Calculated properties

Q: What does r2SCAN+rVV10 give for a ScOBr/SnS van der Waals heterostructure?
A: The binding energy E_b is 11.7 meV/Å^2, the van der Waals gap is 3.52 Å and the interface dipole barrier is -0.0949 eV.

Task: estimate the r2SCAN meta-GGA result for sphalerite ZnTe.
Answer: formation energy -0.6 eV per atom
Measurements on it find a formation enthalpy of -119.3 kJ/mol (298 K).

Q: What does r2SCAN+rVV10 with HSE06 band edges give for Pm-3m MgAu(111) on P-3m1 CaI2(0001) (remark: this method failed a lab check: a barrier's change between two metals on one substrate)?
A: The n-SBH is 1.36 eV and the p-SBH is 2.92 eV.

Q: What does r2SCAN+rVV10 with HSE06 band edges give for P63/mmc Hf(10-11) on P21/c Ca3WO6(10-1) (remark: this method failed a lab check: a barrier's change between two metals on one substrate)?
A: The n-SBH is 0.162 eV and the p-SBH is 4.46 eV.

Task: estimate the a dielectric-dependent hybrid + spin-orbit coupling result for the interface of β-(Al0.75In0.25)2O3 with β-(In0.125Ga0.875)2O3 (substrate: β-Ga2O3(−201)).
Answer: E_c(β-(In0.125Ga0.875)2O3) - E_c(β-(Al0.75In0.25)2O3) -1.04 eV, calculated E_g(β-(Al0.75In0.25)2O3) 6.11 eV and calculated E_g(β-(In0.125Ga0.875)2O3) 4.87 eV

Q: What does r2SCAN+rVV10 give for R-3m PtCoO2(0001) on Fddd Sc2S3(001) (remark: this method failed a lab check: work of separation)?
A: The work of interfacial separation is 2.61 J/m^2.

Task: estimate the r2SCAN+rVV10 with HSE06 band edges result for Immm V3B4(001) on R-3m RbLuS2(10-14) (remark: this method failed a lab check: a barrier's change between two metals on one substrate).
Answer: n-SBH 0.743 eV and p-SBH 2.49 eV

Q: What does r2SCAN meta-GGA give for Ti4N in Cmmm, no. 65?
A: The net magnetization is 0.0 μB per atom.

Task: estimate the r2SCAN+rVV10 with HSE06 band edges result for the cubic LuIr2(110)/cubic La2Zr2O7(110) interface (remark: this method failed a lab check: a barrier's change between two metals on one substrate).
Answer: n-SBH 1.94 eV and p-SBH 3.61 eV

Q: What does r2SCAN+rVV10 give for a tetragonal Sn(100)/orthorhombic NiSi(111) stack?
A: The work of interfacial separation is 2.33 J/m^2, the minimum atom–atom distance between film and substrate is 2.51 Å and the contact potential difference is -0.418 eV.

Q: What does r2SCAN+rVV10 with HSE06 band edges give for the tetragonal Mn2Au(001)/orthorhombic Ag3PS4(100) interface, lattice match 2 (remark: this method failed a lab check: a barrier's change between two metals on one substrate)?
A: The n-SBH is 1.48 eV and the p-SBH is 0.813 eV.

Task: estimate the r2SCAN+rVV10 with HSE06 band edges result for a cubic Cs2PbCl6(111)/hexagonal BN(0001) junction.
Answer: E_v(Cs2PbCl6) - E_v(BN) -1.12 eV and E_c(Cs2PbCl6) - E_c(BN) -4.22 eV

Task: estimate the r2SCAN+rVV10 result for Fm-3m Al(111) on P4/mmm BaNb4O6(001), fit 3.
Answer: work of interfacial separation 1.13 J/m^2, minimum atom–atom distance between film and substrate 1.95 Å and contact potential difference 0.998 eV

Q: What does r2SCAN+rVV10 give for P42/mnm MgF2(100) on Pnma GaO2H(100)?
A: The work of interfacial separation is 1.58 J/m^2, the minimum atom–atom distance between film and substrate is 2.05 Å and the potential step due to the interface dipole is 0.437 eV.

Task: estimate the derived from HSE06 and from an estimate of the branch point (r2SCAN) result for orthorhombic Ba2SiO4.
Answer: shifted branch point energy E_BP above the conduction band edge -3.088 eV

Q: What does r2SCAN+rVV10 give for a cubic CaO(100)/cubic BeS(100) stack?
A: The work of interfacial separation is 1.76 J/m^2, the minimum atom–atom distance between film and substrate is 1.55 Å and the potential step due to the interface dipole is -2.86 eV.

Q: What does r2SCAN+rVV10 with HSE06 band edges give for the cubic FeRh(110)/cubic Cu3VS4(110) interface (remark: this method failed a lab check: a barrier's change between two metals on one substrate)?
A: The n-SBH is 0.527 eV and the p-SBH is 1.48 eV.

Task: estimate the r2SCAN meta-GGA result for La3Ni6Zn5 in Immm, no. 71.
Answer: formation energy -0.3 eV per atom

Task: estimate the r2SCAN+rVV10 with HSE06 band edges result for a cubic BAs(110)/tetragonal InGaP2(100) [zincblende (110)] junction.
Answer: E_v(BAs) - E_v(InGaP2) 0.898 eV and E_c(BAs) - E_c(InGaP2) 0.872 eV

Q: What does r2SCAN with HSE06 band edges give for Mg3Bi on top of a-SiO2 (remark: a learned potential made the glass; doubtful)?
A: The p-SBH is 5.95 eV.

Task: estimate the r2SCAN+rVV10 result for a cubic Pt(110)/hexagonal YSi2(11-20) stack.
Answer: work of interfacial separation 4.38 J/m^2, minimum atom–atom distance between film and substrate 2.28 Å and contact potential difference 1.63 eV

Q: What does r2SCAN+rVV10 give for a tetragonal Hf5Te4(100)/orthorhombic ZrO2(110) stack, lattice match 2 (remark: this method failed a lab check: work of separation)?
A: The work of interfacial separation is 1.08 J/m^2.

Q: What does r2SCAN+rVV10 with HSE06 band edges give for the hexagonal Ta2AlC(0001)/hexagonal BN(0001) interface (remark: this method failed a lab check: a barrier's change between two metals on one substrate)?
A: The n-SBH is 2.48 eV and the p-SBH is 3.03 eV.

Q: What does r2SCAN+rVV10 give for a cubic Al(100)/orthorhombic PbBi2S4(001) stack?
A: The minimum atom–atom distance between film and substrate is 2.34 Å and the potential step due to the interface dipole is -0.370 eV.